* CsAs4O6I (P6/mmm): HSE computed bandgap 3.60 eV
* LaTaNbIr2 (I-4m2), 193Ir nuclear gamma resonance (NGR) spectrum: r²SCAN Ir Mössbauer shift δ (w.r.t. Ir metal) 2.70 mm/s
* Y2FeAuC (P4/mmm): r²SCAN mean atoms-in-molecules (AIM) basin volume for Y 15.0 Å3, mean atoms-in-molecules (AIM) basin volume for Fe 16.5 Å3, mean atoms-in-molecules (AIM) basin volume for Au 31.8 Å3, mean atoms-in-molecules (AIM) basin volume for C 14.5 Å3
* Y2SnS (R3m): r²SCAN imaginary part of the dielectric constant due to interband transitions at 3 eV 9.4, imaginary part of the dielectric constant due to interband transitions at 5 eV 6.5
* Ba(OH)2·H2O (Pmc2_1): r2SCAN+rVV10 shortest O–H bond length 0.97 Å, shortest Ba–O bond length 2.75 Å
* BaScPd2Ga2 (P-3m1): r²SCAN mean atoms-in-molecules (AIM) basin volume for Ba 29.1 Å3, mean atoms-in-molecules (AIM) basin volume for Sc 11.2 Å3, mean atoms-in-molecules (AIM) basin volume for Pd 25.9 Å3, mean atoms-in-molecules (AIM) basin volume for Ga 20.5 Å3
* KPbCuCl4 (P21/m): r2SCAN+rVV10 electron occupation of the 3p subshell per potassium atom 6.0, occupied K 3p band center relative to the valence band maximum -13.22 eV, electron occupation of the 6s subshell per lead atom 2.0, occupied Pb 6s band center relative to the valence band maximum -7.41 eV, electron occupation of the 6p subshell per lead atom 1.3, electron occupation of the 3d subshell per copper atom 9.8
* Tl4PaNp3O12 (C2/m): r²SCAN theoretical density 9.93 g/cc
* CaYZn2Al2 (P-3m1): r²SCAN average interband dielectric loss factor ε″ over the 800–2500 nm band 28
* La6O5N (C2/m): r²SCAN mean Bader effective charge Q_B of La 1.55 e, mean Bader effective charge Q_B of O -1.48 e, mean Bader effective charge Q_B of N -1.89 e
* (XeF2)(N2O4) (P-1): r2SCAN with spin–orbit coupling spin splitting of the valence band 0.00 meV, valence-band spin-splitting coefficient α 0.00 eV Å, conduction-electron spin splitting 0.00 meV, spin-splitting coefficient α for conduction electrons 0.00 eV Å
* Ge11Si18P3 (P1): r²SCAN elastic constant C11 139 GPa, elastic constant C12 58.1 GPa, elastic constant C13 57.8 GPa, elastic constant C22 126 GPa, elastic constant C23 61.7 GPa, elastic constant C33 122 GPa
* K3Pt2O6 (R-3): r²SCAN magnetic moment per atom 0.09 μB per atom
* SrAg2RuCl8 (P-1): r2SCAN+rVV10 shifted to the HSE06 gap computed onset energy in excess of the band gap E_g 0.04 eV, photon energy at which the direct absorption coefficient reaches 10 μm⁻¹ 1.26 eV, α at 589 nm (direct transitions only) 8.9 per μm, ideal PCE at 0.5 μm absorber thickness (direct transitions only) 32.0 %
* NiMnSnTe3 (Cmcm): r2SCAN+rVV10 mean atomic volume 24.5 Å³ per atom
* Zr6CoZn (I4/mmm): r²SCAN imaginary part of the dielectric constant due to interband transitions at 0.5 eV 71, imaginary part of the dielectric constant due to interband transitions at 0.75 eV 57, imaginary part of the dielectric constant due to interband transitions at 1 eV 45, imaginary part of the dielectric constant due to interband transitions at 1.25 eV 35, imaginary part of the dielectric constant due to interband transitions at 1.5 eV 28, imaginary part of the dielectric constant due to interband transitions at 2 eV 22